PdLi₂H₄ [Cmce, #64] was studied in r²SCAN, where its net magnetization equals 0.00 μ_B/atom.

TeSe₂ [R-3m, #166] was studied in optB86b-vdW, where its net magnetization equals 0.00 μ_B/atom.

SnAgTm [P6₃mc, #186] was studied in r²SCAN (remark: 4f moments left out), where its net magnetization equals 0.00 μ_B/atom.

ScZnCsSe₃ [Cmcm, #63] was studied in r²SCAN, where its net magnetization equals 0.00 μ_B/atom.

K4Ge3Te6 [C2] was studied in r²SCAN, where its net magnetization equals 0.00 μ_B/atom.

Within r²SCAN, caesium arsenate [R3m, #160] is found to have a net magnetization of 0.00 μ_B/atom.

Within r2SCAN+rVV10, ZnLiCsS₂ [I-4m2, #119] is found to have a net magnetization of 0.00 μ_B/atom.

AgLuSe₂ [R-3m, #166] was studied in HSE, where its net magnetization equals 0.00 μ_B/atom.

BiNbO4 [C2/c] was studied in r2SCAN+rVV10, where its net magnetization equals 0.00 μ_B/atom.

K2S2O6 [P321] was studied in r²SCAN, where its net magnetization equals 0.00 μ_B/atom.

SnIF [Pnma, #62] was studied in r2SCAN+rVV10, where its net magnetization equals 0.00 μ_B/atom.

YNiSi [Pnma] was studied in r²SCAN, where its net magnetization equals 0.00 μ_B/atom.

Within r²SCAN, CdPb₃O₄ [P6₃/m, #176] is found to have a net magnetization of 0.00 μ_B/atom.

LiRh2Sn [Fm-3m] was studied in GGA-PBEsol, where its net magnetization equals 0.00 μ_B/atom.

lambda-ditantalum pentoxide was studied in r2SCAN+rVV10, where its net magnetization equals 0.00 μ_B/atom.

Lu3In2Ga7O18 [Cm] was studied in r²SCAN, where its net magnetization equals 0.00 μ_B/atom.

Within r2SCAN+rVV10, NaLaO2 [I41/amd] is found to have a net magnetization of 0.00 μ_B/atom.

MnP-type zirconium monotelluride [Pnma, #62] was studied in r²SCAN, where its net magnetization equals 0.00 μ_B/atom.

Within r²SCAN, plumbous bromide [P-3, #147] is found to have a net magnetization of 0.00 μ_B/atom.

In5S2Cl [I4/mcm] was studied in r2SCAN+rVV10, where its net magnetization equals 0.00 μ_B/atom.

WAlBiO₆ [P3, #143] was studied in r2SCAN+D4, where its net magnetization equals 0.00 μ_B/atom.

PtIn2I6 [R-3] was studied in r2SCAN+rVV10, where its net magnetization equals 0.00 μ_B/atom.

Within r²SCAN, Al₈Os₃MoPa₂ [Cmcm, #63] is found to have a net magnetization of 0.00 μ_B/atom.

Within r2SCAN+rVV10, RbHgI3 [Ama2] is found to have a net magnetization of 0.00 μ_B/atom.

Pb2YSbO6 [R3] was studied in r²SCAN, where its net magnetization equals 0.00 μ_B/atom.

Within HSE, CuPt-ordered InGaP2 [R3m] is found to have a net magnetization of 0.00 μ_B/atom.

BaInPbH [P3m1] was studied in HSE, where its net magnetization equals 0.00 μ_B/atom.

ZrHf₃H₄ [Cmmm, #65] was studied in r²SCAN, where its net magnetization equals 0.00 μ_B/atom.

Within r2SCAN+rVV10, TlRbI₆ [Pmn2₁, #31] is found to have a net magnetization of 0.00 μ_B/atom.

tetragonal BIT was studied in r²SCAN, where its net magnetization equals 0.00 μ_B/atom.

Within r²SCAN, Al2(HPO3)3 [P63/m] is found to have a net magnetization of 0.00 μ_B/atom.

Within GGA-PBEsol, CuNb₂C MAX phase is found to have a net magnetization of 0.00 μ_B/atom.